Computed values

| compound | symmetry | case | method | remark | result |
|---|---|---|---|---|---|
| 3C-SiC | - | N_C, charge +1, no free-carrier scattering, 1e20 defects/cm³ | r2SCAN + T-matrix and Boltzmann transport | this method missed its lab check on dopants that give free carriers; the change in the bonds probably reaches beyond the atoms calculated | κ_lat at 300 K with the defects modeled as pure mass disorder 504 W/m·K |
| monoclinic ZrO2 | P21/c | vacancy on Zr's site, charge -4, no free-carrier scattering, 1e20 defects/cm³, averaged over directions | r2SCAN + T-matrix and Boltzmann transport | this method missed its lab check on dopants that give free carriers; the defect's scattering is probably a little low; the change in the bonds probably reaches beyond the atoms calculated; the host's anharmonic force constants fit less well than usual; a lower structure may have been missed; this charge state may not be the stable one | lattice contribution to thermal conductivity at 300 K including boundary scattering with Lb = 20 nm 3.98 W/m·K; lattice contribution to thermal conductivity at 300 K including boundary scattering with Lb = 100 nm 5.20 W/m·K; lattice contribution to thermal conductivity at 300 K including boundary scattering with Lb = 1000 nm 6.52 W/m·K |